Simulation summary

crystal & case & theory & remark & result \\
\hline
($\bar{1}$11) facet of monoclinic HfO$_{2}$ hydroxylated to 2.3 terminal and 2.3 bridging OH sites per nm² & band of the rock of CH3 bonded to C (mixed with the twist of CH2 bonded to C and Zn; the higher in wavenumber of 2 such; one mode per cell) at the reacting site after the step O-H* + ZnEt2 → O-ZnEt* + C2H6, lateral cell size 1.3 nm² & rev-vdW-DF2 & such values missed their lab check in r2SCAN+rVV10; the product may have lower forms & band position (harmonic approximation) 1211 cm^-1 \\
Si(100)-(2×1), with one H on each dimer atom & band of the bend of SiH bonded to three Si (2 modes per cell) at the reacting site after the step Si-H* + MoO2Cl2 → Si-MoO2Cl* + HCl, 1.2 nm² cell & rev-vdW-DF2 & the product may have lower forms & harmonic band position averaged over modes with intensities as weights 591 cm^-1 \\
α-cristobalite SiO2(101) with 4.9 single silanols per nm² & band of the torsion of NH2 bonded to Mo (one mode per cell) at the reacting site after the step O-MoCl4* + NH3 → O-MoCl3(NH2)* + HCl (earlier: MoCl5 binds at O-H and loses Cl as HCl), 1.6 nm² cell & GGA-PBEsol & such values missed their lab check in r2SCAN+rVV10; the product may have lower forms & band position (harmonic approximation) 480 cm^-1 \\
β-phase Si$_{3}$N$_{4}$ (0001) surface with areal densities of 6.0 NH$_{2}$/nm² and 6.0 NH/nm² & band of the symmetric N-H stretch of NH2 bonded to Hf (one mode per cell) at the reacting site after the step N-HfCl3* + NH3 → N-HfCl2(NH2)* + HCl (earlier: HfCl4 binds at N-H and loses Cl as HCl), lateral cell size 1.5 nm² & r2SCAN+rVV10 & such values missed their lab check in r2SCAN+rVV10; the product may have lower forms & band position (harmonic approximation) 3441 cm^-1; Morse-corrected vibrational frequency 3283 cm^-1; harmonic frequency ω of the deuterated analog (D for H) 2489 cm^-1 \\